Calculated properties

Calculations on an antimony substitutional on selenium (SbSe) (site 3 of 3) in a sheet of arsenic triselenide (substituted fraction x = 1/18) with vdW-DF2 (remark: doubtful) yield a work function of 5.15 eV.